DFT results

compound  symmetry  method  theoretical band-gap energy [eV]
Al$_3$ScO$_6$  R$\bar{3}$, rhombohedral  HSE  6.26